Simulation summary

trigonal NaCuIn2O4 in P-3m1, No. 164 by r2SCAN meta-GGA → crystallographic density Dx 6.07 g/cc, energy relative to competing phases 13 meV atom⁻¹, cohesive energy Ec 4.24 eV per atom